amorphous SiO2 surface with an OH density of 4.1 nm⁻², reaction O-H* + RuCpEt(CO)2 → O-Ru(C5H5)(CO)2* + C2H6 (RuCpEt(CO)2 = dicarbonyl(cyclopentadienyl)(ethyl)ruthenium) at a full inhibitor layer of acetic acid (bound by AcOH + OH* → C2H3O2* + H2O; 3.4 per nm²), surface cell area 1.45 nm²; r2SCAN+rVV10 (remark: a spectator ligand has slipped on or left its metal; an unconfirmed saddle; one patch of a glass that a learned potential made; the slab has a lower form); reacting H-C distance at the transition state 1.51 Å; reacting Ru-O distance at the transition state 2.25 Å; reacting O-H distance at the transition state 1.18 Å; reacting Ru-C distance at the transition state 2.31 Å
wurtzite CoO(0001) with 5.7 bridging OH per nm² (a model of native cobalt oxide), reaction O-H* + Ru(tmm)(CO)3 → O-Ru(CO)3(tmm·H)* (Ru(tmm)(CO)3 = tricarbonyl(trimethylenemethane)ruthenium) at a full inhibitor layer of butylphosphonic acid (bound by BuPO3H2 → PC4H10O3* + H*; 2.8 per nm²), surface cell area 1.40 nm²; r2SCAN+rVV10 (remark: a surface atom is drawn up, over an unknown barrier; an unconfirmed saddle; other bonds change too); reacting H-C distance at the transition state 2.89 Å; reacting Ru-O distance at the transition state 2.61 Å; reacting O-H distance at the transition state 0.97 Å; reacting Ru-C distance at the transition state 3.22 Å